Simulation summary

Task: estimate the a search for surface states (r²SCAN) result for BeSi4O9 in P-1 (remark: may differ on a face or cut of like energy).
Answer: computed part of the gap that surface states fill 0.08 eV, computed reach of filled surface states into the gap 0.00 eV and computed reach of empty surface states into the gap 0.08 eV

Q: What does r²SCAN+rVV10 give for rhombohedral AcBN₂ in R3̄c?
A: The density is 7.82 g/cm³, the energy above competing phases is 43 meV/atom and the cohesive energy is 6.44 eV/atom.

Q: What does r2SCAN meta-GGA give for tetragonal potassium lanthanum gold oxide (KLa₂AuO₅) in P4/mbm?
A: The net moment is 0.00 μB/atom.

Q: What does HSE06 hybrid DFT give for tetragonal CsBa₂TaNb₂O₁₀ in P4/mmm?
A: The computed band gap is 3.39 eV.